Computed values

| compound | space group | case | functional | remark | result |
|---|---|---|---|---|---|
| α-cristobalite SiO2(101) surface with 4.9 single silanol groups per nm² | - | C atom (in a molecule with no bond to the surface; bonded to N and 3 C) of intact adsorbed tBuNHNH2, coverage 0.61 per nm² | r2SCAN ΔSCF on r2SCAN+rVV10 geometries | its lab check passed, but had no case like this | C 1s binding energy (referenced to the vacuum level of the adsorbate-free surface, calibrated to one measured line) 292.05 eV |
| 4H-SiC | P63mc | Al on C's site, on the quasi-cubic site of C, net spin 1 μB at charge +2 and 2 μB at charge +1, in a metastable form at charge +1 | DD-r2SCAN | the same atoms are lower as another defect; the spin is unsure | (+/2+) defect level above the top of the valence band 1.12 eV; (+/2+) defect level below the bottom of the conduction band 2.38 eV |
| diamond cubic elemental silicon | - | interstitial Ni neighboring substitutional S, in its lowest form at each charge | DD-r2SCAN | - | algebraically smallest eigenvalue of Pij, the elastic dipole tensor, in the +1 charge state with EF at the valence-band edge (positive if the crystal expands) 0.1 eV; middle eigenvalue of the elastic dipole tensor, charge state +1, EF at the valence band maximum (positive for lattice expansion) 1.7 eV; highest elastic dipole principal value for the defect with charge +1, Fermi level at the top of the valence band (expansion positive) 9.5 eV |
| InP (F-43m) at a substitutional Hf doping level of 6.1×10²⁰ cm⁻³ (In-site dopant fraction x = 3.12%) | - | periodic array of neutral dopants, at the undoped r2SCAN+rVV10 lattice, no spin-orbit coupling | TASK on r2SCAN geometries | not checked against measurements | valence-band shift ΔEv relative to the undoped crystal, aligned at the host cores -0.097 eV; Bloch spectral weight of the VB edge 93 %; fraction of the valence band edge state on hafnium 1.8 %; energy of the minority-spin valence band edge relative to the majority-spin edge 0.012 eV; doping-induced conduction band edge shift (aligned at the host cores) 0.045 eV; Bloch spectral weight of the CB edge 96 % |
| zinc-blende gallium monoarsenide | - | O atom occupying an As lattice site neighboring antisite Ga on the As sublattice, charge -1, Cs symmetry, atom: the defect's O, with 3 Ga as neighbours | DFT (r2SCAN) | - | on-site force constant along the stiffest axis (all other atoms fixed) 8.39 eV/Å²; on-site force constant along the intermediate principal axis (all other atoms fixed) 8.08 eV/Å²; smallest eigenvalue of the on-site force-constant matrix with all other atoms held fixed 3.62 eV/Å² |
| Cu diffusion within the Σ5 symmetric tilt grain boundary with (310) boundary plane and [001] tilt axis in fcc Rh | - | - | DFT-PBEsol | the same calculation in r2SCAN missed its lab check | substitutional Cu energy relative to the most stable Cu site there 0.00 eV; relative energy of the substitutional Cu–vacancy pair on Rh sites, referenced to the most stable Cu state there 1.43 eV; ΔE_int for Cu (interstitial or interstitialcy, relative to the most stable Cu state there) 0.49 eV |
| Ga-Zn-O in the amorphous phase (Ga:Zn at. ratio 1:1) | - | O atom (bonded to 3 Ga; 3.06 Å from the defect) at an O vacancy with one H 2.8 Å away (charge -1; as H on metal; the missing O was bonded to 2 Ga and 1 Zn; the metals nearest to the vacant site are Ga at 1.5 Å, Zn at 1.9 Å, Ga at 2.1 Å, Zn at 3.3 Å and Ga at 3.4 Å) | DFT (r2SCAN) | such values missed their lab check; a learned potential made the glass; metals trap two of the electrons; the sign means little, as η is near 1 | ¹⁷O quadrupolar coupling constant C_Q -4.78 MHz; quadrupolar asymmetry parameter ηQ 0.97 |
| bare Cu(110) | - | ordered monolayer of the amine C18H39N (R-NH2 → RNH2*, R = octadecyl), 4.46 molecules per nm², 2 per cell | rev-vdW-DF2 | not checked against measurements | Φ_bare 4.72 eV |
| IrCl(CO)3* dissociation into IrCl(CO)2* and CO* on B-precovered Ir(111) (21.3 B/nm²) | - | 1.03 nm² cell | rev-vdW-DF2 | this method missed its lab check on clean surfaces' barriers; the surface itself rearranges; an adsorbed state may be short-lived; the barrier may be too high, as the path starts above the reactants' lowest state; the search may have missed a lower arrangement of the layer | intrinsic activation energy of the surface step, from the adsorbed reactant 1.08 eV |
| tetragonal GaAlSb2 | No. 115 | Sn atom occupying a Ga lattice site, an ordered alloy | r2SCAN+rVV10 | - | tin Bader net charge at a total defect charge of +1 0.40 e |
| θ-aluminium oxide | No. 12 | Mg atom occupying an Al lattice site neighboring a Mg atom occupying an Al lattice site, charge 0, spin 1, on the Al site with 6 O at a mean 1.93 Å and the Al site with 6 O at a mean 1.93 Å, about Ci symmetry, nucleus: O with 3 Al at 1.77 to 1.88 Å, 2.61 Å from the atom with the most spin, mean of 2 alike | hybrid DFT (HSE06) | - | PAW-sphere p spin population of the atom 0.050 electrons |
| Si0.5Ge0.5(100)-(2×1), with one H on each dimer atom | - | etch step H(g) → H (on its neighbour Si), with the surface's Ge-Si parted (the first reaction of H• near the Ge-Si dimer bond of (*Si)2(*SiH)GeH), near the site: one Si atom starts bonded to H at 1.49, Ge at 2.38, Ge at 2.39, Ge at 2.44 Å, 1.22 nm² cell | HSE06-D3(BJ)//r2SCAN+rVV10 with a CCSD(T) cluster correction | not checked against measurements; one random arrangement of the alloy | product energy with respect to the separated reactants -1.12 eV |